DFT results

Q: What does DFT-r2SCAN give for CGa₃N₃Si [Pm, #6] (at 300 kelvin)?
A: The median mean free path Λ of thermal energy carriers is 800 nm, the median phonon group velocity (heat-carrying modes) is 4.6 km/s and the median lifetime of heat-carrying phonons is 150 ps.

Q: What does DFT-r2SCAN give for BaGe₃O₉Sr₂ [P1̄, #2] (at 600 kelvin)?
A: The median mean free path Λ of thermal energy carriers is 9.0 nm, the median phonon group velocity (heat-carrying modes) is 2.2 km/s and the median lifetime of heat-carrying phonons is 3.7 ps.